crystal, symmetry, method, remark, alloy formation enthalpy from the R-3m parent compounds V3Sb2 and V3Bi2 [meV per atom]
V6BiSb3, "R3m, rhombohedral", DFT-LDA, doubtful: the cell and its end members may not have kept one structure, 16.31